First-principles data

formula	space group	system	theory	remark	result
amorphous GaZnO_x (Ga/Zn = 1/1)	-	O atom (bonded to 1 Ga and 2 Zn; 2.52 Å from the defect) at an O vacancy holding one H (charge +1; as H on metal; the missing O was bonded to 2 Ga and 1 Zn; nearest metals Zn at 1.9 Å, Ga at 2.1 Å, Ga at 2.2 Å, Ga at 3.2 Å and Zn at 3.2 Å)	r2SCAN	such values missed their lab check; a learned potential made the glass	¹⁷O QCC (C_Q) 4.78 MHz; quadrupole asymmetry parameter η 0.63
amorphous hydrogenated silicon nitride (SiN:H) with 20 atomic percent hydrogen (simulation cell Si44N62H26)	-	reaction Si-H + HBr → Si-Br + H2 of one molecule with one Si-H bond, cleavage of one typical 1.47 Å bond between the attacked Si (bonded to 1 H, 3 N) and H (bonded to 1 Si)	r²SCAN+rVV10	this method missed its lab check on reaction energies; the glass is a bond-switching model	ΔG_r (byproduct removed to the gas phase, T = 25 °C, p_i = 1 bar for every gas) 0.35 eV; ΔG_r (byproduct removed to the gas phase, T = 400 °C, p_i = 1 bar for every gas) 0.46 eV; ΔG_r (byproduct removed to the gas phase, T = 900 °C, p_i = 1 bar for every gas) 0.57 eV
amorphous Al2O3 film surface with an areal OH density of 7.2/nm²	-	reaction OH* + benzotriazole → C6H4N3* + H2O, 1.11 nm² periodic slab, gas held at 10 Pa	transition-state theory on ωB97M-V//r²SCAN+rVV10	not checked against measurements; one patch of a glass that a learned potential made; other bonds change too; the slab has a lower form	E_a for desorption of the gaseous product (Arrhenius, 250 °C) 0.67 eV; decadic logarithm of the rate constant for release of the gaseous product from the surface in s⁻¹ at 250 °C 10.9
pair of neutral Sr and Tl atoms in vacuum	-	putative electronic ground state	scalar-relativistic r²SCAN	-	energy gap between the two lowest electronic configurations found at 2.8 Å 0.15 eV; energy gap between the two lowest electronic configurations found at 3 Å 0.13 eV
the gas-phase reaction Ni(Me-amd)2 + H2O → Ni(OH)(Me-amd) + HMe-amd	-	Me-amd: N,N'-dimethylacetamidinato	transition-state theory on ωB97M(2)//PBE0-D3(BJ)	not checked against measurements; the saddle lies below the separated products; far from the other functionals; the products need a change of spin; the barrier from the reactants' complex may be much higher	decadic logarithm of the rate per molecule (s⁻¹) at T = 200 °C with 100 Pa of the co-reactant -4.0; decadic logarithm of the rate per molecule (s⁻¹) at T = 300 °C with 100 Pa of the co-reactant -2.7; decadic logarithm of the rate per molecule (s⁻¹) at T = 400 °C with 100 Pa of the co-reactant -1.8
reduced-density amorphous InGaZnO4 (ρ = 5.53 g cm⁻³)	-	O atom (bonded to 1 Ga and 2 Zn; to 1 In, 1 Ga and 2 Zn without the defect; 2.61 Å from the defect) at an O vacancy holding one H (charge -1; as H on metal; the missing O was bonded to 1 Ga and 2 Zn; nearest metals Ga at 1.8 Å, Zn at 2.1 Å, Zn at 2.6 Å, In at 2.9 Å and Ga at 3.1 Å)	LAK on r²SCAN geometries	such values missed their lab check; a learned potential made the glass; the structure isn't a minimum in HSE06; it may ionize in a larger cell; metals trap two of the electrons, and in HSE06 such forms are almost never as stable as charge +1; includes a lasting rearrangement of the glass	¹⁷O QCC (C_Q) 4.02 MHz
Cu	Fm-3m	atomic sulfur adsorbed on the (111) surface, (332) vicinal, no reconstruction, step B (close-packed, triangular microfacet), 11.7 Å terraces, 1 S/7.6 Å of step	RPBE on rescaled PBEsol geometries	not checked against measurements	energetic preference for the best step site over the best terrace site (positive for accumulation at steps) 0.14 eV; change in step formation energy per unit length when S moves from a terrace site to a step site -17 meV/Å; log10 of the step-to-terrace site occupancy ratio (most stable site of each, dilute Boltzmann estimate at 25 °C) 2.3; log10 of the step-to-terrace site occupancy ratio (most stable site of each, dilute Boltzmann estimate at 200 °C) 1.5; log10 of the step-to-terrace site occupancy ratio (most stable site of each, dilute Boltzmann estimate at 400 °C) 1.0
the fourth transition state in the aqueous cleavage of the Si-O bond of Si(OH)F2-OSiH3 (a cluster model of SiO2) by H2F3⁻	-	3 further explicit waters, etchant at 1 mol/L, associative path; at this point: H transfer	B3LYP-D4/C-PCM	-	Si–O distance to the leaving group 1.838 angstrom; absolute value of the imaginary frequency 76 cm^-1
removal of one hydrogen atom from an isolated PO2H molecule to leave PO2	-	-	B2GP-PLYP-D3(BJ)//ωB97X-D3(BJ)	not checked against measurements	bond dissociation energy at 0 K 3.34 eV
gaseous Ru(NH2)2(tmm)(CO)2	-	tmm: trimethylenemethane	ωB97M-V//ωB97X-D3(BJ)	a species has a lower, rearranged form	2S+1 (ground state) 3
SiI2OC(CH3)(CHC(CH3)(O)) adsorbed on Sc/Si-terminated ScSi(010) (axes c < a < b)	-	-	RPBE//rev-vdW-DF2	the same calculation in rev-vdW-DF2 missed its lab check	E_form relative to CH4, H2O, SiH4, HI and H2 gases 2.40 eV
clean (111) surface of iridium	-	C atom (bonded to O and Co, and to Ir of the surface) of intact adsorbed CoCp(CO)2, adsorbate coverage of 0.98 per nm²	r²SCAN ΔSCF on r²SCAN+rVV10 geometries	its lab check passed, but had no case like this; partly dissociated, with a bond stretched by over 18%; at best metastable, as a reacted form is lower	carbon 1s electron binding energy below the Fermi level after calibration against a single experimental peak 285.83 eV
bare Mo(110)	-	one impact of a neutral 5 eV H atom, incident along the normal, aimed at a point 0.1 Å from the highest Mo atom, on a line that passes 0.10 Å from Mo at the top and 1.47 Å from Mo 2.1 Å below the top, slab at 0 K, at the moment of the greatest force on the projectile	r2SCAN	not checked against measurements; one trajectory, not a mean; leaves out the loss to the electrons, which may be larger	P.E. w.r.t. the resting slab and a non-interacting projectile 4.94 eV
reaction cyclo[CCCHCHCH]* → CCHCHCHC* on Mo/Si-terminated tetragonal MoSi2(110)	-	-	rev-vdW-DF2	this method missed its lab check; a much lower path may exist	activation energy (E_a) relative to the adsorbed reactant state 1.97 eV
Ir3LaB2	P6/mmm	after r2SCAN structural relaxation	r²SCAN + SOC + Boltzmann transport with a constant mean free path	the same calculation in r2SCAN missed its lab check; so anisotropic that a polycrystal's value can lie far from the mean	ordinary R_H (B ∥ a, B → 0, 295 K) 1.92 ×10⁻¹⁰ m³/C; ordinary weak-field Hall coefficient at 295 K with the field along the c axis (negative for electron-like carriers) 7.19 ×10⁻¹⁰ m³/C; direction-averaged ordinary low-field Hall coefficient R_H at 295 K (negative for electrons) 3.67 ×10⁻¹⁰ m³/C
amorphous In-Ga-Zn-O (In:Ga:Zn = 5:1:6)	-	Ga atom (neighbours O at 1.81, 1.85, 1.93, 1.95 and 2.09 Å; nearest metal In at 3.02 Å), quenched structure 4, no defects	r²SCAN ΔSCF	not checked against measurements; a learned potential made the glass	ΔE_B(Ga 2p) with respect to the pristine-film Ga average -0.20 eV
interstitial H in non-crystalline In2O3	-	q = -1, H–In = 1.73 and 2.00 Å, nearest O at 2.32 Å from H	r2SCAN	a learned potential made the glass; this method's wavenumbers just missed their lab check	highest H vibrational frequency in the harmonic approximation 1869 cm^-1; Bader net charge on hydrogen -0.41 e
free-standing (100) slab of cubic (Fm-3m) ZrO2 with 4 cation layers	-	clean surface	one-shot HSE06 on r²SCAN+rVV10 orbitals and geometries	not checked against measurements; the film left that phase as it relaxed, and what it became depends on the search; the k-mesh can miss a band edge	ionization energy averaged over both surfaces 8.39 eV; electron affinity referenced to the mean vacuum level of the two surfaces 3.22 eV; calculated electronic band gap (counting any surface states) 5.17 eV
dissociation of an isolated SbFCl molecule into SbF and Cl⁻ upon capture of a free electron	-	-	B2GP-PLYP-D3(BJ)//ωB97X-D3(BJ)	not checked against measurements	reaction threshold energy from thermochemistry at 0 K -0.23 eV
polar o-ZrO2 with 3.12% of the cations replaced by Zn and 1.56% of the O sites left vacant as compensation	-	Zr31ZnO63 SQS (one configuration), (111) film, in-plane strain 0% biaxial, single domain, long axis labelled 1, polarization axis labelled 3 with its sense taken from the fluorite parent	r2SCAN	not checked against measurements	clamped-film piezoelectric coefficient d33,f along the film normal -2.45 pm/V
beta-Si3N4	P63/m	Rh on Si's site, net spin 0 μB at charge -3 and 1 μB at charge -4	DD-r²SCAN	one charge is never the lowest (negative U); the spin is unsure; an unsure charge correction; such values missed their lab check	PL FWHM (0 K, electron capture, initial charge -3) 0.50 eV; 0 K emission peak width (FWHM) for capture of a VBM hole by the -4 charge state 0.54 eV
amorphous In-Ga-Zn-O (In:Ga:Zn = 1:3:6)	-	Zn atom (bonded to 3 O; to 4 O without the defect; 1.76 Å from the defect) at an O vacancy (charge 0; the missing O was bonded to 1 In, 2 Ga and 1 Zn; nearest metals Ga at 1.7 Å, Ga at 1.7 Å, Zn at 1.8 Å, In at 2.7 Å and Ga at 3.2 Å)	r2SCAN	not checked against measurements; a learned potential made the glass; with the core hole its sign may differ	initial-state Zn 1s core-level binding energy shift relative to the Zn average in the defect-free film 0.97 eV; initial-state Zn 1s core-level shift (CLS) from the same atom's binding energy in the pristine structure 0.84 eV
GaNiLu	Pnma	structure optimized with r2SCAN, axes chosen so that c > a > b	LAK	-	(ρ₀λ)_a, constant mean free path 13.5 ×10⁻¹⁶ Ω m²; ρ₀λ product along b (constant mean free path approximation) 11.0 ×10⁻¹⁶ Ω m²; (ρ₀λ)_c, constant mean free path 26.3 ×10⁻¹⁶ Ω m²; product of bulk resistivity and electron mean free path ρ_0λ (constant λ, conductivity averaged over directions) 14.8 ×10⁻¹⁶ Ω m²
β-ZrF4(-111)	-	top Zr atom (originally bonded to 6 F) carrying 3 Br (the surface has 3 F fewer), 1.80 nm² cell	r²SCAN+rVV10	a state may be metastable	Bader charge q of the zirconium atom 2.58 e; total Bader charge of the ligands -1.67 e; outward atomic displacement of Zr 0.27 angstrom; shortest Zr–surface bond length 2.07 angstrom; N_b(Zr–surface), remaining 3